Simulation summary

Calculations on GaCuBe2Te4 in I-42m, no. 121 with DFT (PBEsol) yield a θ$_D$ from elastic constants of 273.7 K.
Calculations on SnCaSi2O7 in C2, no. 5 with DFT (PBEsol) yield a θ$_D$ from elastic constants of 563.6 K.
Calculations on monoclinic GaIn$_2$As$_2$Sb in Cm, #8 with DFT (PBEsol) yield a θ$_D$ from elastic constants of 241.7 K.
With DFT (PBEsol), we obtain for Y2PtAg in P4/mmm a θ$_D$ from elastic constants of 223.6 K.
Calculations on TaW2MoP4 in Pmm2 with DFT (PBEsol) yield a θ$_D$ from elastic constants of 486.5 K.
With PET-MAD-S 1.6 (machine-learned potential), we obtain for monoclinic Pd$_2$Ra$_3$BaO$_6$ in C2, #5 a θ$_D$ from elastic constants of 279.2 K.
Calculations on monoclinic B$_3$AlN$_3$As in Cm, #8 with hybrid DFT (HSE06) yield a θ$_D$ from elastic constants of 1051 K.
With DFT (PBEsol), we obtain for cubic MoV$_2$Nb in F$\bar{4}$3m, #216 a θ$_D$ from elastic constants of 296.9 K.
With MACE-MPA-0+D3(BJ) (machine-learned potential), we obtain for monoclinic AgCuBa$_2$O$_3$ in Cm, #8 a θ$_D$ from elastic constants of 206.7 K.
With DFT (PBEsol), we obtain for orthorhombic Pb$_3$BaTe$_4$ in Cmmm, #65 a θ$_D$ from elastic constants of 171.0 K.
Calculations on RbCuTe in P-6m2 with DFT (PBEsol) yield a θ$_D$ from elastic constants of 207.4 K.
Calculations on orthorhombic ordered InP$_{0.2}$As$_{0.4}$Sb$_{0.4}$ in Imm2, #44 with PET-OMat-S (machine-learned potential) yield a θ$_D$ from elastic constants of 218.1 K.